Simulation summary

formula & symmetry & method & remark & result \\
\hline
scandium copper germanide ScCuGe & P-62m, no. 189 & HSE06 with spin–orbit coupling & - & intrinsic carrier density at room temperature 4.8e+20 cm^-3; intrinsic carrier density at 600 K 5.2e+20 cm^-3; intrinsic carrier density at 900 K 5.9e+20 cm^-3 \\
silver copper aluminum telluride AgCuAl$_{2}$Te$_{4}$ & I-4, no. 82 & r²SCAN with spin–orbit coupling & - & intrinsic carrier density at 900 K 3.4e+15 cm^-3 \\
InGeS3 & C2/m & r²SCAN with spin–orbit coupling & The undoped crystal's own electrons and holes change the coefficient by 10 μV/K or more up to 10¹⁹ per cm³ at 900 K, and the second set's often at heavier doping and lower temperature too. Those values hang on the gap, and on giving electrons and holes the same relaxation time. r2SCAN usually makes a gap too narrow. HSE06 gives these bands a gap of 1.41 eV & intrinsic carrier density at 600 K 1.5e+16 cm^-3; intrinsic carrier density at 900 K 5.9e+17 cm^-3 \\
ordered CdTe$_{0.75}$Se$_{0.25}$ & Pmm2, no. 25 & r²SCAN with spin–orbit coupling & The undoped crystal's own electrons and holes change the coefficient by 10 μV/K or more up to 10¹⁸ per cm³ at 900 K, and the second set's often at heavier doping and lower temperature too. Those values hang on the gap, and on giving electrons and holes the same relaxation time. r2SCAN usually makes a gap too narrow. HSE06 gives these bands a gap of 1.16 eV & intrinsic carrier density at 600 K 3.5e+15 cm^-3; intrinsic carrier density at 900 K 1.1e+17 cm^-3 \\